| compound | symmetry | functional | Ca 3d partial density of states at the Fermi level per eV per Ca atom | Ga 4s partial density of states at the Fermi level per eV per Ga atom | Ga 4p partial density of states at the Fermi level per eV per Ga atom |
|---|---|---|---|---|---|
| Ca2MgGa3 | Cm | r2SCAN meta-GGA | 0.28 | 0.023 | 0.34 |